Computed values

transition-state theory on HSE06-D3(BJ)//r2SCAN+rVV10 gives bis(cyclopentadienyl)ruthenium adsorbed on amorphous SiO2 with 4.1 Si-CH3 per nm² (1.45 nm² cell) (remark: not checked against measurements; one patch of a glass that a learned potential made; the slab may have a lower form) an Arrhenius activation energy E_a,des for desorption of the intact molecule, T = 250 °C of 0.50 eV, a log10[k_des,mol (s⁻¹)] at 150 °C of 10.2, a log10[k_des,mol (s⁻¹)] at 250 °C of 11.4, a log10[k_des,mol (s⁻¹)] at 350 °C of 12.2 and a log10[k_des,mol (s⁻¹)] at 450 °C of 12.7.
transition-state theory on optB88-vdW//r2SCAN+rVV10 predicts that tricarbonyl(2,3-dimethylbutadiene)ruthenium adsorbed on bare amorphous HfO2 (1.19 nm² cell) (remark: not checked against measurements; one patch of a glass that a learned potential made) has an Arrhenius activation energy E_a,des for desorption of the intact molecule, T = 250 °C of 1.19 eV, a log10[k_des,mol (s⁻¹)] at 150 °C of 4.5, a log10[k_des,mol (s⁻¹)] at 250 °C of 7.3, a log10[k_des,mol (s⁻¹)] at 350 °C of 9.1 and a log10[k_des,mol (s⁻¹)] at 450 °C of 10.4.
transition-state theory on optB88-vdW//r2SCAN+rVV10 gives RuO4 adsorbed on a full inhibitor layer of 1-hexyne (bound by BuCCH → C6H9* + ½ H2; 6.3 per nm²), less one molecule per cell, on clean (0001) surface of ruthenium (1.57 nm² cell) (remark: not checked against measurements; it binds more strongly between the inhibitors; the adsorbed precursor is ionized, so this holds only at about one per cell; with estimated vibrations) an Arrhenius activation energy E_a,des for desorption of the intact molecule, T = 250 °C of 0.76 eV, a log10[k_des,mol (s⁻¹)] at 150 °C of 6.3, a log10[k_des,mol (s⁻¹)] at 250 °C of 8.1 and a log10[k_des,mol (s⁻¹)] at 350 °C of 9.2.
transition-state theory on r2SCAN+rVV10 gives dicarbonyl(cyclopentadienyl)(ethyl)ruthenium adsorbed on a full inhibitor layer of bis(dimethylamino)dimethylsilane (bound by SiMe2(NMe2)2 → SiC4H12N* + C2H6N*; 1.1 per nm²), less one molecule per cell, on clean TiN(100) (1.78 nm² cell) (remark: not checked against measurements; with estimated vibrations) an Arrhenius activation energy E_a,des for desorption of the intact molecule, T = 250 °C of 1.12 eV, a base-10 logarithm of the Arrhenius A factor for non-dissociative desorption in s⁻¹ at 250 °C of 19.0, a log10[k_des,mol (s⁻¹)] at 150 °C of 5.7, a log10[k_des,mol (s⁻¹)] at 250 °C of 8.3 and a log10[k_des,mol (s⁻¹)] at 350 °C of 10.0.
transition-state theory on r2SCAN+rVV10 gives AlCl3 adsorbed on a full inhibitor layer of aniline (bound by aniline → C6H6N* + ½ H2; 5.4 per nm²) on bare Cu(111) (1.48 nm² cell) (remark: not checked against measurements; with estimated vibrations) an Arrhenius activation energy E_a,des for desorption of the intact molecule, T = 250 °C of 0.77 eV, a base-10 logarithm of the Arrhenius A factor for non-dissociative desorption in s⁻¹ at 250 °C of 16.4, a log10[k_des,mol (s⁻¹)] at 150 °C of 7.3, a log10[k_des,mol (s⁻¹)] at 250 °C of 9.0 and a log10[k_des,mol (s⁻¹)] at 350 °C of 10.2.
transition-state theory on optB88-vdW//r2SCAN+rVV10 gives MoO2Cl2 adsorbed on O-precovered W(110) (θ = 0.5 ML, threefold hollows, 2×1 structure) (1.13 nm² cell) (remark: not checked against measurements; a bond of the adsorbed molecule is much longer than in the gas) an Arrhenius activation energy E_a,des for desorption of the intact molecule, T = 250 °C of 1.95 eV, a log10[k_des,mol (s⁻¹)] at 150 °C of -4.4, a log10[k_des,mol (s⁻¹)] at 250 °C of 0.0, a log10[k_des,mol (s⁻¹)] at 350 °C of 3.0 and a log10[k_des,mol (s⁻¹)] at 450 °C of 5.1.
transition-state theory on optB88-vdW//r2SCAN+rVV10 gives H2 adsorbed on a-WO3 (4.1 OH nm⁻²), modelling the native oxide of tungsten, bearing the surface product of O-H* + MoOF4 → O-MoOF3* + HF (1.46 nm² cell) (remark: not checked against measurements; one patch of a glass that a learned potential made; the precursor's own reaction is doubtful) an Arrhenius activation energy E_a,des for desorption of the intact molecule, T = 250 °C of 0.09 eV, a log10[k_des,mol (s⁻¹)] at 150 °C of 11.3, a log10[k_des,mol (s⁻¹)] at 250 °C of 11.5, a log10[k_des,mol (s⁻¹)] at 350 °C of 11.6 and a log10[k_des,mol (s⁻¹)] at 450 °C of 11.7.
transition-state theory on optB88-vdW//r2SCAN+rVV10 predicts that tricarbonyl(trimethylenemethane)ruthenium adsorbed on a full inhibitor layer of aniline (bound by aniline → C6H6N* + H*; 2.7 per nm²) on bare amorphous Al2O3 substrate (1.11 nm² cell) (remark: not checked against measurements; one patch of a glass that a learned potential made; with estimated vibrations) has an Arrhenius activation energy E_a,des for desorption of the intact molecule, T = 250 °C of 1.12 eV, a log10[k_des,mol (s⁻¹)] at 150 °C of 4.2, a log10[k_des,mol (s⁻¹)] at 250 °C of 6.8 and a log10[k_des,mol (s⁻¹)] at 350 °C of 8.5.